Computed values

Crystal; Case; Theory; Remark; C_Q (e²qQ/h) of ¹⁷O [MHz]
amorphous Ga-Zn mixed oxide with a molar Ga-to-Zn ratio of 1:1; "O atom (bonded to 3 Ga; 3.09 Å from the defect) at interstitial H (charge +1; as a hydroxyl; nearest metals Ga at 2.4 Å, Ga at 2.4 Å, Ga at 2.9 Å, Ga at 3.1 Å and Ga at 3.7 Å)"; LAK on r²SCAN geometries; "such values missed their lab check; a learned potential made the glass"; 5.26
amorphous In-Ga-Zn-O (In:Ga:Zn = 10:1:1); "O atom (bonded to 3 In; 3.03 Å from the defect) at interstitial H (charge -1; as H on metal; nearest metals In at 1.8 Å, In at 2.1 Å, Ga at 2.9 Å, In at 3.6 Å and In at 3.7 Å)"; LAK on r²SCAN geometries; "such values missed their lab check; a learned potential made the glass; usually not the lowest form at this charge"; 3.53
amorphous In-Ga-Zn-O (In:Ga:Zn = 2:2:1); O atom (bonded to 2 In and 1 Zn at 1.91 to 2.14 Å), quenched sample no. 7, free of defects; r²SCAN with semicore states; "such values missed their lab check; a learned potential made the glass"; 3.07
amorphous In-Ga-Zn-O (In:Ga:Zn = 2:3:1); O atom (bonded to 1 In and 2 Ga at 1.83 to 2.19 Å), quenched sample no. 1, free of defects; HSE06 on r²SCAN geometries; "such values missed their lab check; a learned potential made the glass"; 5.97